Calculated properties

crystal, system, functional, remark, result
gaseous Ir(acac), name: (acetylacetonato)iridium, CCSD(T)//ωB97X-D3(BJ), not checked against measurements; spin-contaminated, EA_v 0.42 eV
gaseous WCl5(NiPr2), name: pentachloro(diisopropylamido)tungsten, ωB97M-V//ωB97X-D3(BJ), not checked against measurements; far from the other functionals, EA_v 3.70 eV; EA_ad 3.93 eV; vertical detachment energy of the anion 4.07 eV
gaseous TeF6, name: tellurium hexafluoride, ωB97M-V//ωB97X-D3(BJ), "not checked against measurements; unsure, as CCSD(T) disagrees", EA_v 1.70 eV; vertical detachment energy of the anion 4.24 eV